Calculated properties

| crystal | functional | remark | vacancy migration barrier along [1-10] (Rh vacancy) [eV] | vacancy migration barrier along [11-1] (Rh vacancy) [eV] | Em of the Rh self-interstitial along [1-10] [eV] | Em of the Rh self-interstitial along [11-1] [eV] |
|---|---|---|---|---|---|---|
| Rh self-diffusion along the Σ3 (112)[1-10] symmetric tilt grain boundary in fcc Rh | RPBE | the same calculation in r2SCAN missed its lab check | 0.82 | 0.62 | 0.41 | 0.42 |